First-principles data

Q: What does hybrid DFT (HSE06) give for a palladium dopant on a gallium site (Pd(Ga)) in GaP (charge 0, spin 3/2, about Td symmetry, nucleus: Ga with 4 P at 2.36 to 2.37 Å, 3.84 Å from the atom with the most spin, mean of 12 alike) (remark: the ground state is unsure)?
A: The spin-up minus spin-down electron count in the atom's Voronoi cell is 0.019 electrons, the p-orbital spin population in the atom's PAW sphere is 0.007 electrons and the Nd↑ − Nd↓ in the atom's PAW sphere is 0.009 electrons.